Computed values

When V₅W₂Cr (I4/mmm, tetragonal) is calculated with r²SCAN, the sizes of spin moments (with spin-orbit coupling, Cr) is 1.12 μB.
We ran r²SCAN on Au₅In₄ (C2/m, monoclinic) and found that its absorption of a small sphere in water (400 to 700 nm) is 12 μm²/μm³ and its absorption of a small sphere in water (700 to 1350 nm) is 2.5 μm²/μm³.
We ran r²SCAN+rVV10 on KCmTe₄ (P4/nbm, tetragonal) and found that its mean Bader basin volume (K) is 22.2 Å³, its mean Bader basin volume (Cm) is 21.5 Å³ and its mean Bader basin volume (Te) is 40.3 Å³.
When Fe₇Al₂ (P3̄m1, trigonal) is calculated with r²SCAN, the wavelength (dip in reflectance) is 400 nm and the reflectance (dip in reflectance) is 48 %.
When Cu₂NiF₆ (C2/c, monoclinic) is calculated with HSE06, the computed least direct gap is 4.38 eV.
When LaMn₃Cr₄O₁₂ (Im3̄, cubic) is calculated with r²SCAN+U, the magnetic moment is 0.00 μB/atom.
When La₃Pd₂Ge₇ (P2/m, monoclinic) is calculated with r²SCAN, the absorption of a small sphere in water (400 to 700 nm) is 15 μm²/μm³ and the absorption of a small sphere in water (700 to 1350 nm) is 4.3 μm²/μm³.
When Pd7InBi2Te2 (I4/mmm) is calculated with r²SCAN, the plasma frequency is 4.52 eV, the rms Fermi velocity is 6.94 ×10⁵ m/s, the resistivity times mean free path is 17.9 ×10⁻¹⁶ Ω m², the lowest plasma frequency is 2.55 eV, the highest plasma frequency is 5.24 eV and the resistivity times mean free path along best axis is 13.8 ×10⁻¹⁶ Ω m².
When Ag(BF₄)F (P4/n, tetragonal) is calculated with r²SCAN, the gap slope with pressure is 9.5 meV/GPa, the computed gap slope with log volume is -0.31 eV, the computed least direct gap slope with log volume is 0.15 eV, the log moment slope with log volume is 0.33 and the hydrostatic bulk modulus is 32.4 GPa.
We ran r²SCAN on RuS₃O₉ (Cc, monoclinic) and found that its elastic constant (C46) is -3.6 GPa.
We ran HSE06 on BaGa₂O₄ (barium gallate) (Cc, monoclinic) and found that its computed least direct gap is 4.70 eV and its computed band gap with spin-orbit coupling is 4.67 eV.
When Mg4PtAu2 (R-3m) is calculated with r²SCAN, the plasma frequency is 5.47 eV, the rms Fermi velocity is 8.49 ×10⁵ m/s, the resistivity times mean free path is 14.8 ×10⁻¹⁶ Ω m², the lowest plasma frequency is 4.56 eV, the highest plasma frequency is 5.87 eV and the resistivity times mean free path along best axis is 13.2 ×10⁻¹⁶ Ω m².
When Ba₂BiZnS₅ (Cmc2₁, orthorhombic) is calculated with r²SCAN+rVV10, the formation energy is -1.38 eV/atom.
We ran r²SCAN+rVV10 on La₂Pa₂Se₇ (Imm2, orthorhombic) and found that its volume is 25.9 Å³/atom.
We ran r²SCAN on YMgZn2 (P63/mmc) and found that its shear modulus is 45.6 GPa, its Young's modulus is 111 GPa, its Poisson ratio is 0.22, its density is 5.05 g/cm³, its hydrostatic bulk modulus is 64.9 GPa and its universal anisotropy index is 0.07.
When CsYVCl₆ (P312, trigonal) is calculated with r²SCAN+SOC, the orbital moments (spins along c, V) is -0.024 μB and the orbital moments (spins along [1 −1 0], V) is -0.024 μB.